Computed values

crystal & symmetry & system & theory & remark & result \\
\hline
an intermediate of the gas-phase ligand exchange Al(C2H5)2(CH3) + Al(CH3)3 → Al(C2H5)(CH3)2 + Al(C2H5)(CH3)2 & - & singlet, with both the old and the new bonds & ωB97M-V//ωB97X-D3(BJ) & not checked against measurements & enthalpy relative to the separated reactants at 298 K -88.8 kJ/mol \\
zinc(II) oxide (ZnO) & - & Rh on the Zn site (RhZn), charge state 0, 3 unpaired spins, defect concentration 1e20 cm⁻³ & HSE06 (partly with r2SCAN force constants) + T-matrix and Boltzmann transport & the same calculation in r2SCAN missed its lab check; leaves out scattering by the defect's spin or reorientation; the longest shear waves are probably too slow & average phonon-defect relaxation rate 1/τ at 0.5 THz, force-constant change only 0.027 ns⁻¹; average phonon-defect relaxation rate 1/τ at 1 THz, force-constant change only 0.33 ns⁻¹ \\
Rh(acac) adsorbed on Rh(100) & - & acac: acetylacetonate & rev-vdW-DF2 & this method missed its lab check & energy of formation from Rh(s), CH$_4$(g), H$_2$O(g) and H$_2$(g) 4.46 eV \\
reaction Co(iPr-amd)2* → Co(iPr-amd)* + iPr-amd* on Si-terminated CoSi2(111) & - & iPr-amd: N,N'-diisopropylacetamidinate & RPBE//rev-vdW-DF2 & may be bound too weakly, as this method favours another spin; the reactant is unbound in this method, so this means little & activation energy from the adsorbed reactant 0.22 eV \\
OH- and NH-covered beta-phase Si$_3$N$_4$(0001) (6.0 and 6.0 per nm², respectively) & - & surface N atom (bonded to 2 H and 2 Si; donating 2 H bonds to O; 1.3 Å below the adsorbate-free surface's top heavy atom) beside intact adsorbed BF3, coverage = 0.67/nm2 & r2SCAN+rVV10 & the surface is metastable, as it has a lower form; a bond of the surface opens & distance from N to its nearest bonded H neighbour 1.04 Å; maximum N–H bond length 1.05 Å; interatomic distance between bonded N and Si atoms 1.82 Å; closest H···O contact among donated hydrogen bonds 1.70 Å \\
monoclinic HfO2 & P21/c & P on O's site, on the 4e site with 3 Hf + 1 O neighbours at a mean 2.19 Å & r2SCAN with HSE06 band edges & a charge may not be stable; the host's gap may be too narrow; the carriers probably lie mostly on the host's atoms; this method missed its lab check & (-/3-) transition level above the valence band 5.64 eV; (-/3-) transition level below the conduction band 0.04 eV \\
wurtzite GaN & P63mc & Be on Ga's site next to Zn on Ga's site, net spin 1 μB at charge +1 and 0 μB at charge 0 & HISS & one charge is never the lowest (negative U) & mass-weighted displacement ΔQ between charge states +1 and 0 1.97 amu^½ Å; maximum atomic displacement between charge states +1 and 0 0.17 Å \\
SiH2F adsorbed on Si-terminated ZrSi2(021) (axes c < a < b) & - & - & RPBE//rev-vdW-DF2 & the same calculation in rev-vdW-DF2 missed its lab check & formation energy relative to HF(g), SiH$_4$(g) and H$_2$(g) -1.56 eV \\